Simulation summary

With rVV10, we obtain for ZrNbSe4 [P2/m] a bulk modulus B of 40 GPa.
With SOGGA, we obtain for IrAlS [Pmn21] a bulk modulus B of 161 GPa.